VSnS4 (vanadium tin sulfide) (Imma), (110) slab, 7.4 Å thin film by r²SCAN → specific surface energy 0.24 J m⁻²
Au3Cu2Zn3 intermetallic (P-62m), (10-10) slab, 18.1 Å thin film by LDA (remark: doubtful: it includes the strain energy of another functional's geometry) → specific surface energy 1.76 J m⁻²
KMg2Cd2As3 (potassium magnesium cadmium arsenide) (R-3m), (11-20) slab, 4.4 Å thin film by LDA (remark: doubtful: it includes the strain energy of another functional's geometry) → specific surface energy 0.56 J m⁻²
Au4Si (I-42m), (110) surface, 15.9 Å film by r²SCAN → specific surface energy 0.93 J m⁻²
MgRh2 intermetallic (P63/mmc), (10-10) slab, 4.4 Å thin film by r2SCAN+rVV10 → specific surface energy 1.99 J m⁻²
In4AlSb5 (indium aluminum antimonide) (I-4m2), (100) slab, 4.6 Å thin film by LDA (remark: doubtful: it includes the strain energy of another functional's geometry) → specific surface energy 0.47 J m⁻²
alpha-sodium antimony disulfide(001) surface, 5.7 Å thin film by PBEsol+D3 (remark: doubtful: it includes the strain energy of another functional's geometry) → specific surface energy 0.40 J m⁻²
LaY4Se5 (lanthanum yttrium selenide) (R-3m), (11-20) slab, 4.0 Å thin film by r2SCAN+D3(BJ) → specific surface energy 1.09 J m⁻²
cubic barium fluoride(110) surface (Fm-3m), 8.7 Å thin film by r2SCAN+rVV10 → specific surface energy 0.59 J m⁻²; vs experiment: BaF2 (fluorite, Fm-3m): surface energy 0.28 J/m² (controlled cleavage)
CaLa4N4 (calcium lanthanum nitride) (I4/m), (101) slab, 8.9 Å thin film by HSE (remark: doubtful: it includes the strain energy of another functional's geometry) → specific surface energy 0.62 J m⁻²
RuCuGa2 (P4/mmm), (110) surface, 4.4 Å film by GGA-PBEsol → specific surface energy 1.42 J m⁻²
MoCoGe (molybdenum cobalt germanide) (Pnma), (001) slab, 10.4 Å thin film by GGA-PBEsol → specific surface energy 2.63 J m⁻²
ScGeSe(100) surface (P4/nmm), 5.5 Å thin film by PET-OMat-S (machine-learned potential) → specific surface energy 1.08 J m⁻²
Pb5S3Te2(010) surface (R-3m), 4.3 Å thin film by MACE-MPA-0 (machine-learned potential) → specific surface energy 0.14 J m⁻²
Ti2As (titanium arsenide) (I4/mmm), (001) slab, 21.1 Å thin film by r²SCAN → specific surface energy 1.68 J m⁻²
CaHfIr intermetallic (P4/nmm), (100) slab, 6.7 Å thin film by r²SCAN → specific surface energy 1.37 J m⁻²
KLi2Sb (potassium lithium antimonide) (Pmmn), (100) slab, 14.2 Å thin film by WC (remark: doubtful: it includes the strain energy of another functional's geometry) → specific surface energy 0.52 J m⁻²
Mn2GeSe4(101) surface (I-42m), 10.1 Å thin film by SevenNet-0 (machine-learned potential) (remark: not the ground state) → specific surface energy 0.32 J m⁻²
TiIrCuAl intermetallic (F-43m), (110) slab, 6.4 Å thin film by GGA-PBEsol → specific surface energy 1.97 J m⁻²
Ir3Rh intermetallic (Pm-3m), (111) slab, 8.8 Å thin film by PET-MAD-S 1.6 (machine-learned potential) → specific surface energy 2.44 J m⁻²
MoNi2 intermetallic (I4/mmm), (001) slab, 10.7 Å thin film by r2SCAN+rVV10 (remark: doubtful: it includes the strain energy of another functional's geometry) → specific surface energy 2.71 J m⁻²
Ru2Ni2Cu3 (R3m), (11-20) surface, 5.1 Å film by HSE (remark: doubtful: it includes the strain energy of another functional's geometry) → specific surface energy 2.16 J m⁻²
La2AgCu intermetallic (Pmc21), (110) slab, 7.3 Å thin film by MACE-MPA-0 (machine-learned potential) → specific surface energy 0.79 J m⁻²
SrCaGa2 intermetallic (Amm2), (010) slab, 4.1 Å thin film by LDA (remark: doubtful: it includes the strain energy of another functional's geometry) → specific surface energy 0.82 J m⁻²
Si2C (I41/amd), (110) surface, 5.7 Å film by HSE (remark: doubtful: it includes the strain energy of another functional's geometry) → specific surface energy 2.35 J m⁻²
Ag9Cu intermetallic (P4/m), (101) slab, 10.1 Å thin film by HSE (remark: doubtful: it includes the strain energy of another functional's geometry) → specific surface energy 0.96 J m⁻²
Ca4AuSnN2 (calcium gold tin nitride) (Amm2), (010) slab, 3.5 Å thin film by r²SCAN (remark: doubtful: the cells may differ in a second way, such as a distortion that only some of them made, so their differences needn't come from the stated change) → specific surface energy 0.89 J m⁻²
TaRhGe (tantalum rhodium germanide) (Pnma), (010) slab, 3.8 Å thin film by WC (remark: doubtful: it includes the strain energy of another functional's geometry) → specific surface energy 2.23 J m⁻²
Y3PdAg2 (P-3m1), (11-20) surface, 5.0 Å film by HSE (remark: doubtful: it includes the strain energy of another functional's geometry) → specific surface energy 0.99 J m⁻²
LaYBC2(100) surface (I4mm), 9.4 Å thin film by PET-OMat-S (machine-learned potential) (remark: doubtful: the cell's symmetry or starting geometry may have kept it from a lower structure) → specific surface energy 1.16 J m⁻²
ZrMoGe (Pnma), (010) surface, 3.5 Å film by r2SCAN+SOC → specific surface energy 2.14 J m⁻²
PtPS(110) surface (P213), 8.2 Å thin film by r²SCAN → specific surface energy 0.69 J m⁻²